Within r2SCAN molecular dynamics, the recoil ejection of Ga from the surface of bare In0.5Ga0.5As(110) (kick 50° from the outward normal at a random open azimuth to the Ga atom, which has 3 Ga-As bonds to the surface and lies 0.84 Å below the highest atom, 1.46 nm² cell at 0 K, one trajectory after a recoil of 11.49 eV) is found to have an atomic-sphere-projected spin magnetic moment of the gallium at 117.13 fs into the trajectory of 0.00 Bohr magnetons, an atomic-sphere-projected spin magnetic moment of the gallium at 137.31 fs into the trajectory of 0.00 Bohr magnetons, an atomic-sphere-projected spin magnetic moment of the gallium at 164.89 fs into the trajectory of 0.03 Bohr magnetons and an atomic-sphere-projected spin magnetic moment of the gallium at 193.82 fs into the trajectory of 0.14 Bohr magnetons.